methylated amorphous SiO₂ with 2.8 Si-CH₃/nm² and 1.4 OH/nm² (model of SiOCH), reaction Ru(tmm)(CO)3 → Ru(tmm)(CO)2* + CO (Ru(tmm)(CO)3 = tricarbonyl(trimethylenemethane)ruthenium) at a full inhibitor layer of HCOOH (bound by HCOOH + OH* → CHO2* + H2O; 1.4 per nm²), less one molecule per cell,, 1.45 nm² cell, gas at 10 Pa
functional: transition-state theory on HSE06-D3(BJ)//r2SCAN+rVV10
remark: not checked against measurements; an unconfirmed saddle; one patch of a glass that a learned potential made; the slab may have a lower form; with estimated vibrations
log10 of net reaction events per site per second at 150 °C, disregarding competing reactions: -15.9
log10 of net reaction events per site per second at 250 °C, disregarding competing reactions: -13.0
log10 of net reaction events per site per second at 350 °C, disregarding competing reactions: -10.9

a-Si₃N₄ with 4.3 NH₂/nm² and 4.3 NH/nm², reaction [C5H9O2]* + Ru(tmm)(CO)3 → [C5H9O2]Ru(tmm)(CO)2* + CO (Ru(tmm)(CO)3 = tricarbonyl(trimethylenemethane)ruthenium) at a full inhibitor layer of pivalic acid (bound by tBuCOOH + NH2* → C5H9O2* + NH3; 3.4 per nm²), less one molecule per cell,, 1.16 nm² cell, gas at 10 Pa
functional: transition-state theory on r2SCAN+rVV10
remark: not checked against measurements; its edge-sharing tetrahedra may be unusually reactive; one patch of a glass that a learned potential made; the slab has a lower form; with estimated vibrations
log10 of net reaction events per site per second at 150 °C, disregarding competing reactions: -14.9
log10 of net reaction events per site per second at 250 °C, disregarding competing reactions: -12.1
log10 of net reaction events per site per second at 350 °C, disregarding competing reactions: -10.2

bare Ru(0001) slab, reaction MoCl5 → MoCl4* + Cl* at a full inhibitor layer of acetic acid (bound by AcOH → C2H3O2* + ½ H2; 7.6 per nm²), less one molecule per cell,, 1.57 nm² cell, gas at 10 Pa
functional: transition-state theory on optB88-vdW//r2SCAN+rVV10
remark: not checked against measurements; from a constrained structure, not a true saddle; the adsorbed precursor is ionized, so this holds only at about one per cell; the inhibitors move aside, over an unknown barrier; the product can fall back, so it assumes a further step that takes 1 s; the top may be a constrained point on the way into the layer; with estimated vibrations
log10 of net reaction events per site per second at 250 °C, disregarding competing reactions: 1.1
log10 of net reaction events per site per second at 400 °C, disregarding competing reactions: -0.3
log10 of net reaction events per site per second at 550 °C, disregarding competing reactions: -2.8